Calculated properties

When a surface W atom (bonded to 10 W, and to Cl of the adsorbate; 0.1 Å above the adsorbate-free surface's top heavy atom; one of 2 alike) beside the adsorbed product of the step MoO2Cl2 → MoOCl2* + O* on clean W(110) surface (adsorbate coverage of 0.88 per nm²) is calculated with PBEsol ΔSCF on r2SCAN+rVV10 geometries (remark: its lab check passed, but had no case like this; the product may have lower forms), the Fermi-referenced W 4f7/2 XPS binding energy calibrated to a single measured peak is 31.26 eV and the tungsten 4f7/2 core-electron binding energy shift (ΔCEBE) from the same level in the substrate is -0.14 eV.

When a W atom (bonded to 1 O at 2.18 Å, 10 W at 2.65 to 3.22 Å and 1 Hf at 3.69 Å; in the electrode's outer plane) in a stack of amorphous HfO2 film between (110)-oriented tungsten electrodes is calculated with LAK ΔSCF on r2SCAN geometries (remark: atoms' shifts narrowly missed their lab check; one small model of the interface; the stack has a lower, rebuilt form), the XPS binding energy of W 4f7/2 with respect to the Fermi level, calibrated to a single experimental line is 31.29 eV and the W 4f core-level shift relative to the mean binding energy inside the electrode is 0.13 eV.